With HSE06 on r2SCAN geometries, we obtain for substitutional N on the Si site at the C-core 90° Shockley partial in SiC in No. 216 (Burgers vector 1/6⟨112⟩, line along ⟨110⟩, glide plane (111), core structure: glide set, with the double-period reconstruction, one defect per 12.3 Å of line) (remark: not checked against measurements) an equilibrium charge state q at the dislocation core for EF = E_VBM + Eg/2 of 1 e, a stable q (bulk site, EF − EV = Eg/2) of 1 e, a charge transition level ε(+1/0) at the dislocation core, relative to the bulk VBM of 1.53 eV, a charge transition level ε(0/-1) at the dislocation core, relative to the bulk VBM of 1.94 eV, a +1/0 charge-state transition energy in the bulk crystal, away from the dislocation, referenced to the bulk valence band edge of 1.86 eV and a 0/-1 charge-state transition energy in the bulk crystal, away from the dislocation, referenced to the bulk valence band edge of 2.19 eV.

Calculations on a substitutional iridium impurity at the gallium site (Ir_{Ga}) in GaAlSb₂ in No. 115 (atomically ordered alloy) with r2SCAN+rVV10 with HSE06 band edges (remark: a lower state may be missing; unreliable, as a larger cell changes the relaxation energy greatly) yield an E_rel (e⁻ capture at q = +1) of 0.19 eV and a mean phonon energy ħω for electron capture at q = +1 of 15 meV.

With rev-vdW-DF2, we obtain for solid Mn(C5H4tBu)2 (molecular solid crystallizing in P21/c, primitive cell containing 2 formula units) (remark: this method missed its lab check on differences between like compounds; this functional's sublimation energies depend on the pseudopotentials) a ΔH_sub(298 K) of 105.4 kJ/mol.

With transition-state theory with Eckart tunneling on r2SCAN-D4//ωB97X-D3(BJ), we obtain for the gas-phase insertion YCl3 + SiF2 → Y(SiClF2)Cl2 (remark: the same calculation in ωB97M-V missed its lab check on rates; overstated, as the saddle lies below the reactants; may be far slower at low pressure) a decadic logarithm of the reaction rate constant in cm³ per molecule per second at 100 °C in the high-pressure limit of -9.9, a decadic logarithm of the reaction rate constant in cm³ per molecule per second at 200 °C in the high-pressure limit of -10.7, a decadic logarithm of the reaction rate constant in cm³ per molecule per second at 300 °C in the high-pressure limit of -11.3 and a decadic logarithm of the reaction rate constant in cm³ per molecule per second at 400 °C in the high-pressure limit of -11.7.

Calculations on a C atom (in CHNiO2; bonded to H, 2 O and Ni) of the adsorbed product of the step O-Ni(C5H5)* + HCOOH → O-Ni(O2CH)* + CpH (earlier: NiCp2 binds at O-H and loses Cp as CpH) on SiO₂(101) (α-cristobalite, single SiOH: 4.9 nm⁻²) (coverage = 0.61/nm2) with PBEsol ΔSCF on r2SCAN+rVV10 geometries (remark: its lab check passed, but had no case like this; the product may have lower forms; less sure, as electrons probably drifted into a level that the hole pulls down) yield a binding energy Eb of the carbon 1s level with respect to the vacuum level of the surface without adsorbates (calibrated to one measured line) of 294.15 eV.

With r2SCAN on HSE06 geometries, we obtain for a magnesium–manganese defect pair (Mg_{Ga}–Mn_{Ga}) in GaN (charge +1, spin 1, about Cs symmetry, nucleus: Mg with 4 N at 2.02 to 2.14 Å, part of the defect, 3.19 Å from the atom with the most spin) (remark: the isotropic part lacks core polarization) an A_iso(²⁵Mg) of -0.96 MHz and a b(²⁵Mg) = (A∥ − a)/2 of -0.19 MHz.

With r2SCAN, we obtain for N on O's site next to interstitial Cu in α-Al2O3 in R-3c (charge 0, C1 symmetry, local vibrational mode: the only one) (remark: may lie within the host's longitudinal optical band) a kinetic energy distribution (KED) fraction for the N atom in the defect of 0.62, a squared amplitude of the normalised mass-weighted eigenvector on one Al atom at a distance of 1.85 Å from the defect N of 0.05, a squared amplitude of the normalised mass-weighted eigenvector on one Al atom at a distance of 1.89 Å from the defect N of 0.04 and a tilt of the defect N atom's oscillation direction away from the c-axis of 46 deg.

Calculations on the Al(Me-amd)(CH₃) adsorbate on Al-terminated NiAl(100) (Me-amd: N,N'-dimethylacetamidinate) with rev-vdW-DF2 yield a minimum Al-Al bond length between adsorbate and surface of 2.52 Å, a shortest adsorbate-to-substrate N–Al bond distance of 1.99 Å, a shortest adsorbate-to-substrate C–Al bond distance of 2.04 Å, a length of the longest Al-C bond within the adsorbed species of 2.52 Å, an Al–N bond distance in the adsorbate of 1.98 Å and a length of the longest C-N bond within the adsorbed species of 1.56 Å.